tetragonal ZrO2, (100) slab, 3.6 Å thick by PBE0@PBE => ionization potential (IP) 7.68 eV
LaNi2SnSi (I4mm, tetragonal), (100) slab, 6.4 Å thick by DFT-PBE => surface formation energy 1.21 J/m^2
LiAuS (Fddd), neutral S-on-Au antisite, 24-atom cell by DFT-HSE06 => calculated maximum gap around the Fermi energy 1.739 eV, calculated HOMO-LUMO energy gap ΔE_HL 0.702 eV, M_tot per cell 1 μB, maximum local spin moment 0.226 μB
Cu4SnN4 (P-43m, cubic), C_N, doped with 25% carbon by rSCAN => DOS within ~0.4 eV of E_F 0.604 states/eV per atom
BaAl2Si2O8 (P-3, trigonal), Ge_Si, 1 out of 6 by DFT-PBEsol => substitution energy 3.68 eV
V2CoNiSi2 (R3m, rhombohedral), v_Ni[0], 24 atoms per supercell, pure elements as reference by LAK (remark: doubtful: it includes the strain energy of another functional's geometry) => E_f 0.51 eV
ThCr2Si2-type BaZn2P2, (100) slab, 5.9 Å thick by DFT-PBEsol => surface formation energy 0.99 J/m^2
PtNi3Ge2Si2 (Pm) by r2SCAN+rVV10 => DOS within ~0.4 eV of E_F 0.286 states/eV per atom
MgCdZn2O4 (Amm2), (010) surface, 11.8 Å film by DFT-r2SCAN => average nearest-neighbour interatomic distance 1.946 angstrom, vertical distance between the film's topmost and bottommost nuclei 10.66 angstrom, shortest interatomic contact 1.885 angstrom
CoNiSi2 (P21, monoclinic) by AM05 => DOS within ~0.2 eV of E_F 0.403 states/eV per atom
tr3-CaSi2, As_Si, 1 out of 32 by DFT-PBEsol (remark: doubtful) => DOS within ~0.4 eV of E_F 0.260 states/eV per atom
ScSbSeTe2 (R3m, rhombohedral) by PBE+D3(BJ) => cell volume per atom 28.1 A^3/atom
Fe2NiSe3 (P21/m, monoclinic) by rev-vdW-DF2 (remark: doubtful) => formation energy from the elements -0.28 eV per atom
Cu2Al3, (0001) surface slab, roughly 10 Å in thickness, outermost Al sites occupied by Co by DFT-PBEsol => workfunction 4.38 eV
delafossite AgInO2, Pb_Ag, 1 out of 7 by DFT-PBE (remark: doubtful: it includes the strain energy of another functional's geometry) => substitution energy 0.05 eV
CrFe2 (Fmmm), (001) surface, 17.8 Å film by DFT-PBEsol (remark: not the ground state) => surface formation energy 2.93 J/m^2
Na3LiF4 (Pm-3m, cubic) by r2SCAN+rVV10 => Γ-point frequency of the computational cell's topmost phonon branch 357.5 cm^-1
InGa5P6 (P1, triclinic) by DFT-HSE06 => calculated maximum gap around the Fermi energy 2.201 eV, calculated HOMO-LUMO energy gap ΔE_HL 2.201 eV
pyrite-type NiP2, (001) slab, 13.5 Å thick by DFT-r2SCAN => ionization potential (IP) 5.01 eV
BaSrF2Cl2 (Imma), I substituting for Cl (9-fold site), 1 in 8 by PBE+D3 (remark: doubtful: it includes the strain energy of another functional's geometry) => substitution energy 1.41 eV
Heusler VCo2Sn, (110) slab, 4.3 Å thick by RPBE (remark: doubtful: it includes the strain energy of another functional's geometry) => surface formation energy 1.19 J/m^2
TlBiCl4 (Cmmm, orthorhombic), (010) slab, 20.2 Å thick by DFT (LDA) => CBM depth below vacuum 5.05 eV
Nb4V2C3 (C2/m, monoclinic), (110) slab, 9.0 Å thick by DFT-r2SCAN => DOS within ~0.2 eV of E_F 0.642 states/eV per atom
BaGa2 (P4/nmm, tetragonal), Zn_Ga (site 2 of 2), 1 out of 16 by DFT-PBEsol => DOS within ~0.4 eV of E_F 0.346 states/eV per atom